Calculated properties

The reaction O-GaMe2* + O → O-GaOMe* + Me (ligand's substitution by a radical; following O-H* + GaMe3 → O-GaMe2* + CH4; the grafted Ga is bonded to one O and one OH of the surface) on β-Ga2O3(010), hydroxylated, terminal OH 5.8 nm⁻², bridging OH 5.8 nm⁻² (in-plane supercell area 1.37 nm²) was studied in r2SCAN+rVV10, where its Bader net atomic charge on the reacting Ga atom, transition state equals 1.60 e, its Bader net atomic charge on the reacting C atom, transition state equals -0.33 e and its Bader net atomic charge on the reacting O atom, transition state equals -0.33 e.

The reaction H2(g) + Cl* → H* + HCl(g) (exchange with a surface group; the molecule's H atom bonds to the surface group's Cl atom, and the rest of the molecule stays on the surface) at a surface Ga atom on otherwise clean GaP(110) (a neighbouring P bears H, 1.25 nm² cell) was studied in r2SCAN+rVV10 (remark: the saddle covers only part of the step; charges from the smooth valence density), where its Bader atomic charge on the reacting Ga centre at the saddle point equals 0.94 e and its Bader atomic charge on the reacting Cl centre at the saddle point equals -0.62 e.